Simulation summary

Ca2PtP, (010) film, about 9 Å thick (on the ordered crystal's own axes), with Sr for the outermost Ca
functional: vdW-DF3-opt1
average DOS within approximately ±0.2 eV of the Fermi level: 0.458 states/eV per atom

MgAg2GeTe4 (space group I-42m), (100) surface, 9.5 Å film
functional: WC
IP: 5.1 eV

MoRu6Al5 (space group Immm)
functional: r2SCAN+SOC
average DOS within approximately ±0.4 eV of the Fermi level: 0.494 states/eV per atom

Rb2AsP2 (space group Fmmm), Pb substituting for As, 1 in 6
functional: r2SCAN+rVV10
remark: doubtful: the moment doesn't fit the electron count, so bands are partly filled on this k-mesh
total magnetic moment per cell: 0.698 Bohr magnetons
largest atomic spin magnetic moment: 0.107 Bohr magnetons